SnGeSi<sub>8</sub>C<sub>10</sub> (Pm)
functional: DFT-HSE06
remark: doubtful: it includes the strain energy of another functional's geometry
mixing enthalpy with respect to R3m SnSi<sub>4</sub>C<sub>5</sub> and R3m GeSi<sub>4</sub>C<sub>5</sub>: 0.581 meV per atom